Formula & Symmetry & Case & experiment & Functional & Remark & Result \\
\hline
rhombohedral Be2CdZn2S5 & R3m & at a pressure of 12 GPa & - & mBJ & - & calculated energy band gap 3.09 eV \\
rhombohedral Sc2AgC & R-3m & - & - & DFT-HSE06 & - & volume 17.4 Å³/atom \\
tetragonal HfTiSi & P4/nmm & uniaxial ε_[110] = +2.4%, ε_⊥ = 0 & - & DFT-r2SCAN & - & lowest zone-centre optic mode frequency (negative when imaginary) 101.8 cm^-1 \\
tetragonal LiCuAl2Se4 & I-4 & - & - & optB88-vdW & - & volume 22.8 Å³/atom \\
InRhF6 & R-3 & - & - & r2SCAN+SOC & - & conduction-band effective mass 2.13 m0 \\
Cd2Mg2SeTe3 & P3m1 & +4.5% shear strain between [1-100] and [11-20] & - & PET-OMAD-S (machine-learned potential) & - & ΔE vs. the undeformed cell 2.296 meV per atom; shear component of the stress tensor 0.535 GPa \\
trigonal VMn3Ge2C2 & P3m1 & - & - & DFT-r2SCAN & without LO-TO splitting & top zone-centre optical mode 634 cm^-1 \\
rhombohedral In4PAs2Sb & R3m & - & - & PET-OMAD-S (machine-learned potential) & - & elastic stiffness c44 20.97 GPa; VRH Poisson's ratio 0.303; Vickers hardness H_V from an empirical formula 3.555 GPa; longitudinal sound velocity v_l (polycrystalline) 3.907 km s⁻¹; polycrystalline transverse sound velocity 2.078 km s⁻¹; Debye temperature from elastic constants 225.0 K \\
monoclinic Bi4AsPSe3S & Cm & - & - & DFT-r2SCAN & - & ⟨d_NN⟩ for As 2.318 Å; ⟨d_NN⟩ for P 2.318 Å \\
In5N3As2 & R3m & - & - & DFT (LDA) & - & calculated energy band gap 0.00 eV \\
wurtzite-stannite copper zinc silicon sulfide & - & +0.75% [001] uniaxial strain & unstrained Cu2ZnSiS4 (wurtz-stannite, Pmn21): smallest direct gap = 3.32 eV (300 K) & evGW0@r2SCAN & - & calculated E_g^dir 2.453 eV \\
tetragonal CaCuNiP2 & I-4m2 & - & - & DFT-HSE06 & - & calculated energy band gap 0.00 eV \\
VNi6In & P4/mmm & - & - & BEEF-vdW & - & volume 12.3 Å³/atom \\
rhombohedral InPbSb2 & R-3m & - & - & DFT-HSE06 & - & enthalpy of formation 0.03 eV/atom \\
hexagonal HfSe & P-6m2 & - & - & vdW-DF & - & N(E) within ~0.2 eV of E_F 0.079 states/eV per atom \\
rhombohedral GeSi8C & R3m & at the lattice parameters of SnSi8C & - & BEEF-vdW & - & N(E) within ~0.2 eV of E_F 0.043 states/eV per atom \\